dried amorphous SiO2 surface with strained, exposed Si and a free OH density of 1.4 nm⁻², surface Si atom (bonded to 4 O, and to N of the adsorbate; 1.4 Å below the adsorbate-free surface's top heavy atom) beside intact adsorbed trimethyl(pyrrolidino)silane, coverage 0.69 per nm²
functional: r2SCAN+rVV10
remark: one small patch, and a learned potential made the glass; the surface is metastable, as it has a lower form
shortest bond length Si-O: 1.71 Å
longest bond length Si-O: 1.74 Å
bond length Si-N (to the adsorbate): 1.96 Å